Simulation summary

CoMn in Pm$\bar{3}$m, biaxially strained by +3.6% in the (110) plane by MEAM (force field) (remark: without LO-TO splitting) => highest-frequency Γ mode without LO–TO splitting 239 cm-1
CeNI in P4/nmm by TASK => theoretical E$_{g}$ (direct) 1.516 eV